First-principles data

| Formula | Symmetry | Functional | Result |
|---|---|---|---|
| ordered ZnSe$_{0.75}$S$_{0.25}$ | R3m | hybrid DFT (HSE06) | complexity factor of the holes in HSE06 1.1; hole mass in HSE06, in the lightest direction 0.42 mₑ; hole mass in HSE06, in the heaviest direction 3.29 mₑ; least vertical distance from the holes' band to the next, near its edge, in HSE06 0.09 eV; assured complexity factor of the holes in HSE06 1.1; assured density-of-states mass of the holes in HSE06 0.64 mₑ |
| BaCdPF | P4/nmm | hybrid DFT (HSE06) | complexity factor of the holes in HSE06 3.1; hole mass in HSE06, in the lightest direction 0.51 mₑ; least vertical distance from the holes' band to the next, near its edge, in HSE06 0.05 eV; assured complexity factor of the holes in HSE06 3.1; assured density-of-states mass of the holes in HSE06 1.61 mₑ |
| Cd2ZnS3 | Imm2 | hybrid DFT (HSE06) | complexity factor of the holes in HSE06 1.4; hole mass in HSE06, in the lightest direction 0.49 mₑ; hole mass in HSE06, in the heaviest direction 1.60 mₑ; least vertical distance from the holes' band to the next, near its edge, in HSE06 0.02 eV; assured complexity factor of the holes in HSE06 1.4; assured density-of-states mass of the holes in HSE06 1.03 mₑ |
| Ba$_{4}$Bi$_{2}$O | I4mm | hybrid DFT (HSE06) | complexity factor of the holes in HSE06 2.0; hole mass in HSE06, in the lightest direction 0.12 mₑ; hole mass in HSE06, in the heaviest direction 2.27 mₑ; least vertical distance from the holes' band to the next, near its edge, in HSE06 0.41 eV; assured complexity factor of the holes in HSE06 2.0; assured density-of-states mass of the holes in HSE06 0.27 mₑ |
| CdBeS$_{2}$ | I-42d | hybrid DFT (HSE06) | complexity factor of the holes in HSE06 1.1; hole mass in HSE06, in the lightest direction 0.76 mₑ; hole mass in HSE06, in the heaviest direction 0.90 mₑ; least vertical distance from the holes' band to the next, near its edge, in HSE06 0.06 eV; assured complexity factor of the holes in HSE06 1.1; assured density-of-states mass of the holes in HSE06 0.90 mₑ |
| Ca$_{4}$N$_{2}$S | Cmcm | hybrid DFT (HSE06) | complexity factor of the holes in HSE06 2.0; hole mass in HSE06, in the lightest direction 0.54 mₑ; hole mass in HSE06, in the heaviest direction 5.54 mₑ; least vertical distance from the holes' band to the next, near its edge, in HSE06 0.00 eV; assured complexity factor of the holes in HSE06 2.0; assured density-of-states mass of the holes in HSE06 2.14 mₑ |
| Zn2AsI | I-42d | hybrid DFT (HSE06) | complexity factor of the holes in HSE06 0.8; hole mass in HSE06, in the lightest direction 0.44 mₑ; hole mass in HSE06, in the heaviest direction 0.83 mₑ; least vertical distance from the holes' band to the next, near its edge, in HSE06 0.13 eV; assured complexity factor of the holes in HSE06 0.8; assured density-of-states mass of the holes in HSE06 0.45 mₑ |
| Cd2AsBr | I-42d | hybrid DFT (HSE06) | complexity factor of the holes in HSE06 4.2; hole mass in HSE06, in the lightest direction 1.27 mₑ; hole mass in HSE06, in the heaviest direction 1.32 mₑ; least vertical distance from the holes' band to the next, near its edge, in HSE06 0.02 eV; assured complexity factor of the holes in HSE06 0.6; assured density-of-states mass of the holes in HSE06 1.38 mₑ |
| BeCdSn$_{2}$P$_{4}$ | I-4 | hybrid DFT (HSE06) | complexity factor of the holes in HSE06 1.2; hole mass in HSE06, in the lightest direction 0.39 mₑ; hole mass in HSE06, in the heaviest direction 0.48 mₑ; least vertical distance from the holes' band to the next, near its edge, in HSE06 0.06 eV; assured complexity factor of the holes in HSE06 1.2; assured density-of-states mass of the holes in HSE06 0.47 mₑ |